formula	system	theory	remark	result
F-terminated α-quartz SiO2(0001) (9.7 F/nm²)	etch step (*O)SiF3 + CF2(g) → SiF3-CF2-*O (CF2 inserting into the Si-O back bond; once the site has reacted with 1 HF), supercell cross-section 1.44 nm²	HSE06-D3(BJ)//r2SCAN+rVV10 with a ωB97M-V cluster correction	not checked against measurements	reactant adsorption energy (negative if bound) -0.19 eV; energy of the product state with respect to the non-interacting reactants -0.30 eV
a-InGaZnO4 obtained at a quenching rate of 3 K ps⁻¹	In atom (neighbours O at 2.04, 2.11, 2.13, 2.15 and 2.18 Å; nearest metal Zn at 2.91 Å; 3.06 Å from the defect) at interstitial H (charge 0; as H on metal; nearest metals Zn at 1.7 Å, Zn at 1.7 Å, Ga at 2.8 Å, In at 3.1 Å and In at 3.2 Å)	HSE06 on r2SCAN geometries	a learned potential made the glass; the structure isn't a minimum in HSE06; this form is never the stable one in HSE06	local s spin magnetization inside the PAW sphere -0.002 electrons; p-orbital spin population in the atom's PAW sphere -0.002 electrons; d-orbital spin population in the atom's PAW sphere 0.000 electrons
hydroxylated monoclinic HfO2(-111) surface (2.3 terminal OH/nm², 2.3 bridging OH/nm²)	C atom (in C8H20HfN2; bonded to 3 H and C; one of 4 alike) of the adsorbed product of the step O-H* + O-Hf(NEt2)3* → (O)2Hf(NEt2)2* + HNEt2 (earlier: Hf(NEt2)4 binds at O-H and loses NEt2 as HNEt2), at a coverage of 0.76/nm²	r2SCAN+rVV10	the product may have lower forms	C-H bond distance 1.09 Å; d(C–C) 1.52 Å; z − z(top heavy atom of the adsorbate-free surface) 4.3 Å